Computed values

## InSHSe (Cmc21)
r2SCAN+rVV10 results
effective mass of electrons: 0.36 mₑ

## C2H8ONI (P-1)
r2SCAN+rVV10 results
electric field gradient (EFG) Vzz at oxygen nuclei: -17.0 ×10²¹ V/m²
η of the EFG at O: 0.88
unsigned quadrupole coupling constant (QCC) of O: 10.5 MHz
highest-frequency O NQR line: 2.84 MHz
electric field gradient (EFG) Vzz at nitrogen nuclei: 1.95 ×10²¹ V/m²
η of the EFG at N: 0.56

## C7H6MnN4O2 (P21/c)
r2SCAN with spin–orbit coupling results
anisotropy constant K: 0.016 MJ/m³
magnetocrystalline anisotropy (MCA): 0.020 meV per magnetic atom

## Ni2LiP2 (I4/mmm)
DFT (r2SCAN) results
λ at the reflectance dip: 410 nm
reflectance at the dip: 25 %

## KCr(SO4)2 (P-3)
r2SCAN+U results
VBM offset between the two spin channels: 0.71 eV
CBM offset between the two spin channels: 0.78 eV

## BiSmO2Br2 (P4mm)
hybrid DFT (HSE06) results
remark: 4f levels left out
computed band gap: 3.23 eV

## VKRb3Cl6 (R-3c)
r2SCAN+U+rVV10 results
Néel temperature TN: 0.71 K
TMF: 0.98 K
Curie–Weiss temperature: -0.78 K
magnon bandwidth: 0.19 meV
maximum spin-wave velocity: 0.14 km/s
velocity of the slowest spin waves: 0.08 km/s

## CdAgRbCl4 (P21/m)
r2SCAN+rVV10 results
atomic volume: 27.5 Å³ per atom

## NpSc2Na3S6 (C2/m)
DFT (r2SCAN) results
number of 3d electrons per scandium atom in filled states: 1.6
number of 6d electrons per neptunium atom in filled states: 2.0
number of 5f electrons per neptunium atom in filled states: 4.2
neptunium 5f band centre (filled states only, valence band top at zero): -0.40 eV
number of 3p electrons per sulfur atom in filled states: 4.9
sulfur 3p band centre (filled states only, valence band top at zero): -3.25 eV

## Nb2Sr3O8 (R-3m)
DFT (r2SCAN) results
effective mass of electrons: 0.46 mₑ

## Ga2IrLa2 (C2/m)
DFT (r2SCAN) results
G: 20.9 GPa
Young's modulus of elasticity: 57.0 GPa
Poisson's ratio σ: 0.36
crystal density: 8.13 g/cm^3
hydrostatic bulk modulus: 67.6 GPa
elastic anisotropy index Aᵁ: 1.4

## Al3Ba4Si5 (P-6m2)
DFT (r2SCAN) results
ħω_p (intraband, unscreened): 3.49 eV
minimum unscreened plasma energy over polarizations: 1.65 eV
lowest plasmon excitation energy: 11.33 eV
solar absorptance of an opaque sample: 57 %
visible transmittance T_vis at a film thickness of 10 nm: 42 %
spectral width of the hyperbolic regime: 0.15 eV